DFT results

We ran PBEsol on r2SCAN+rVV10 geometries on an unsupported 6-cation-layer (100) slab cleaved from ferroelectric o-HfO<sub>2</sub> (Pca21) (polar axis c, 1×2 cell, bare, doped with 1 Ca for Hf and 1 O vacancy per 51 Å² cell, dopants in the outermost cation layer) (remark: the same calculation in r2SCAN+rVV10 missed its lab check; the doped film is only metastable; the doped film is only metastable with the dopants in the middle; includes a rearrangement of a face with the dopants in the middle) and found that its segregation energy from the film's middle (negative if favorable) is -1.375 eV per Ca.